Simulation summary

Formula & Space group & Case & Functional & Remark & Result & experiment \\
\hline
CaIrIn2 & Cmcm & - & DFT (r2SCAN) & - & V/N 22.5 Å³ per atom & - \\
monoclinic Mg4In4Sn & Cm, #8 & - & PET-OMAD-S (machine-learned potential) & - & softest optical mode frequency at q = 0 (negative if unstable) 35.07 cm⁻¹ & - \\
orthorhombic CsPbI3 (cesium lead triiodide) & Cmcm, #63 & (001)-plane biaxial strain: +1.6%, cell clamped out of plane & B3LYP & - & energy at which optical absorption first reaches 10 per micrometre 3.724 eV; optical reflectivity at a wavelength of 589 nm 13.83 %; RI at 589 nm 2.184; extinction coefficient at 589 nm 0.000; RI at 193 nm 1.050; extinction coefficient at 193 nm 0.922 & unstrained CsPbI3 (phase not stated): refractive index = 2.46 (at 435 nm) \\
rhombohedral Na2K2ZnBi2 & R-3m, #166 & - & DFT (PBEsol) & - & elastic constant C11 23.48 GPa; elastic constant C12 7.57 GPa; elastic constant C13 7.57 GPa; elastic constant C33 33.44 GPa; elastic constant C44 -4.06 GPa & - \\
NaSc2SbO6 & R3 & on the lattice of NaSc2BiO6 & DFT (PBEsol) & doubtful & hole conductivity effective mass (directional harmonic mean) 6.848 m₀ & - \\
monoclinic VRe & P21/m, #11 & [010], [100] shear strain component = +1.5% & DFT (r2SCAN) & - & mean nearest-neighbor separation 2.562 Å; minimum first-shell distance around Re 2.562 Å; maximum distance from Re to its first-shell neighbors 3.072 Å & - \\
BaAl2SnO6 & P4/mmm & - & SevenNet-0 (machine-learned potential) & - & incompressibility 171 GPa & - \\
chalcopyrite silver indium telluride & - & P = 1 GPa & hybrid DFT (HSE06) & - & lattice parameter along the a axis 6.478 Å; c-axis lattice parameter 12.73 Å; ρ 5.942 g/cm^3; mean nearest-neighbor separation 2.786 Å; minimum first-shell distance around Ag 2.783 Å; maximum distance from Ag to its first-shell neighbors 2.783 Å & AgInTe2 (chalcopyrite, I-42d) at ambient pressure: a = 6.419, c = 12.58 Å, density = 6.12 g/cm³ (X-ray) \\
orthorhombic NiPd3 & Cmmm, #65 & - & PET-OMat-S (machine-learned potential) & - & ΔEf 0.03 eV atom⁻¹ & - \\
monoclinic ordered In0.25Al0.75As0.125P0.125Sb0.75 & Cm, #8 & -4.5% biaxial strain parallel to (001) & PET-OMat-S (machine-learned potential) & - & V/N 27.7 Å³ per atom & - \\
monoclinic Ge5Si4C3 & Pm, #6 & [001], [010] shear strain component = +5.4% & DFT (PBEsol) & - & theoretical band-gap energy 0.00 eV & - \\
SrCaMo2O8 & I-4 & - & DFT (LDA) & - & hole conductivity effective mass (directional harmonic mean) 2.306 m₀ & - \\
trigonal ordered SnWS1.5Se2.5 & P3m1, #156 & - & r2SCAN+rVV10 & - & ρ 6.770 g/cm^3; mean nearest-neighbor separation 2.559 Å; lattice parameter along the a axis 3.568 Å; c-axis lattice parameter 24.38 Å; ⟨d⟩ from the W site to its 6 NNs 2.525 Å & - \\
monoclinic VPtTe4 & P2/m, #10 & - & HSE06+D3(BJ) & - & theoretical band-gap energy 0.00 eV & - \\
Heusler FeCo2In & Fm-3m & - & SevenNet-0 (machine-learned potential) & - & ΔEf 0.04 eV atom⁻¹ & - \\
hexagonal Zr3S & P6322, #182 & - & DFT (LDA) & doubtful: it includes the strain energy of another functional's geometry & ΔEf -0.86 eV atom⁻¹ & - \\
monoclinic ordered NbBr3.5Cl0.5 & Cm, #8 & - & rVV10 & - & softest optical mode frequency at q = 0 (negative if unstable) 39.49 cm⁻¹ & - \\
tetragonal W3FeCo4 & I4/mmm, #139 & - & DFT (PBEsol) & - & ΔEf 0.00 eV atom⁻¹ & - \\
tetragonal ordered Hg0.2Cd0.8Se & I-4, #82 & - & GW (G0W0@PBE) & - & theoretical Eg (direct) 0.888 eV & - \\
rhombohedral ordered Sn0.5Ge0.5Sc2S4 & R3m, #160 & - & DFT (LDA) & - & CBM effective mass 0.86 m₀ & - \\
triclinic C4H8N2O2Se & P-1, #2 & +0.5% biaxial strain parallel to (010) & rVV10 & - & elastic strain energy 0.030 meV per atom; direction-averaged in-plane stress σip (positive for tension) 0.121 GPa & - \\
trigonal ordered CdBe2Se1.5Te1.5 & P3m1, #156 & - & PET-OMat-S (machine-learned potential) & without LO-TO splitting & highest optical phonon frequency at Γ 540 cm⁻¹ & - \\
tetragonal Ag2MgCl2I2 & I4/mmm, #139 & P = 1.5 GPa & hybrid DFT (HSE06) & doubtful: two programs disagree under PBEsol & c-axis lattice parameter 17.70 Å & - \\
tetragonal Mg6SnAl & P4/mmm, #123 & (100)-plane biaxial strain: +1.5%, cell clamped out of plane & hybrid DFT (HSE06) & - & DOS near EF (about ±0.2 eV) 0.351 states/eV per atom & - \\